First-principles data

When the reaction B-O-H* + SiCl4 → B-O-SiCl3* + HCl (next cycle's ligand exchange; following O-H* + BCl3 → O-BCl2* + HCl and then O-BCl2* + H2O → O-BCl(OH)* + HCl and then O-BCl(OH)* + H2O → O-B(OH)2* + HCl; the grafted B is bonded to one O of the surface) on hydroxylated α-cristobalite SiO₂(101) (single silanols, 4.9 OH/nm²) (1.63 nm² cell) is calculated with rev-vdW-DF2//r²SCAN+rVV10 (remark: not checked against measurements), the adsorption energy before reaction (negative if bound) is -0.41 eV, the reaction energy (from the separated reactants to the separated products) is -0.06 eV, the reaction energy (from the separated reactants to the separated products, at the best site found) is -0.19 eV, the reaction energy (from the separated reactants to the adsorbed products, before desorption) is -0.47 eV and the desorption energy of the gaseous product is 0.41 eV.